{"formula": "amorphous Ga-Zn oxide (Ga:Zn = 1:1)", "case": "O atom (neighbours Ga at 1.83 Å (which has 4 O), Ga at 1.87 Å (4 O), Ga at 2.18 Å (6 O); 2.01 Å from the defect) at an O vacancy (charge +2; the missing O was bonded to 2 Ga and 1 Zn; nearest metals Zn at 1.6 Å, Ga at 2.2 Å, Ga at 2.6 Å, Zn at 3.2 Å and Ga at 3.3 Å), 1 eV broadening, energy scale calibrated to ZnO's measured peak", "xc": "r2SCAN with a full core hole", "remark": "such values missed their lab check; a learned potential made the glass; includes a lasting rearrangement of the glass", "O K-edge absorption threshold (taken at a cross-section of 0.25 Mb) [eV]": 532.27, "intensity-weighted mean energy of the O K-edge absorption (528–548 eV) [eV]": 538.46, "O K-edge XAS peak position (1st of 2 peaks) [eV]": 535.8, "energy of the 2nd of 2 maxima in the oxygen K-edge X-ray absorption spectrum [eV]": 537.9}
{"formula": "m-HfO2", "case": "complex of Sn incorporated on the Hf sublattice and Sn incorporated on the Hf sublattice, ground-state structure at each charge state q", "xc": "DD-r2SCAN", "remark": "the supercell may bias an open shell's anisotropy; not checked against measurements", "P_min (q = +1, EF at VBM), lowest principal value of the elastic dipole tensor Pij (P > 0 for expansion) [eV]": -5.2, "intermediate principal value of the force dipole tensor (elastic dipole, positive for dilation of the crystal) in the +1 charge state, EF at the valence band top [eV]": 1.9, "elastic dipole tensor, max. principal value (q = +1, EF at VBM, > 0 for expansion) [eV]": 5.3}
{"formula": "alpha-quartz SiO2", "case": "complex of Zr incorporated on the Si sublattice and a Li interstitial defect, spin state with total moment 1 μB for defect charge 0 and 0 μB for defect charge -1", "xc": "HSE", "ΔQ (0/-1) [amu^½ Å]": 10.55, "maximum atomic displacement between charge states 0 and -1 [angstrom]": 1.58}
{"formula": "V2N", "sg": "P-31m", "case": "interstitial O (O_i) diffusion, highest-energy transition state of (001) in-plane migration, O neighboring 4 V", "xc": "r²SCAN", "energy ħω of the lower of the two O modes transverse to the diffusion path (frozen lattice) [meV]": 39, "higher vibrational energy ħω of O perpendicular to the migration path (host atoms fixed) [meV]": 94}
{"formula": "β-Si3N4(10-10) (NH2: 4.5 nm⁻², NH: 4.5 nm⁻²)", "case": "etch step (*N)SiF3 + HF(g) → *NH + SiF4(g) (HF breaking the last Si-N back bond, with a neighbouring group of the surface as the proton's relay; once the site has reacted with 2 HF; the site also has a dative bond to *NH2), 1.32 nm² supercell", "xc": "transition-state theory on HSE06-D3(BJ)//r2SCAN+rVV10", "remark": "r2SCAN+rVV10 missed its lab check on barriers", "log10(r/s⁻¹) for barrier crossing per vacant site from the gas at 1 Torr and 250 °C": -1.9, "log10(r/s⁻¹) for barrier crossing per vacant site from the gas at 1 Torr and 600 °C": 1.1, "log10 of the elementary-step rate constant in s⁻¹ from the adsorbed state at T = 25 °C": -9.9, "log10 of the elementary-step rate constant in s⁻¹ from the adsorbed state at T = 250 °C": 1.1, "log10 of the elementary-step rate constant in s⁻¹ from the adsorbed state at T = 600 °C": 7.0}
{"formula": "TaAs", "sg": "I41md", "case": "free-standing 1.17 nm thick (001) film, 8 atomic layers, unlike faces with the top one Ta-terminated, with 8.4 N atoms/nm² adsorbed in an ordered layer on the top face", "xc": "PBEsol on rescaled r2SCAN geometries", "Fermi-level DOS normalized per conductor atom [states/(eV atom)]": 0.439}
{"formula": "dopant–vacancy pair (Mg on Ti, vacancy on O) at the 180° domain wall parallel to (100) in tetragonal PbTiO3", "case": "a and b constrained to the SrTiO3 lattice, 0 charge state, sites at (0.5, 0.5, 0.5) and (0.5, 0.5, 0) in units of the non-polar reference cell, wall area per defect 65 Å²", "xc": "LDA on r2SCAN+rVV10 geometries", "remark": "not checked against measurements; the defect partly reverses its neighbours", "binding energy between defect and domain wall, Eb > 0 for attraction [eV]": 0.073}
{"formula": "bare WC(0001), ending in W", "case": "ordered monolayer of the carboxylic acid C7H6O2 (R-COOH → RCOO* + ½ H2, R = phenyl), surface density 3.9 molecules per nm², 2 in each cell", "xc": "rev-vdW-DF2", "remark": "this kind of calculation missed its lab check; a carboxylate has bent over, and binds through its carbon too; a ring has leant over, and binds through its carbons", "monolayer height, measured from the uncoated surface's highest atom to the molecules' highest atom with H omitted [angstrom]": 5.3}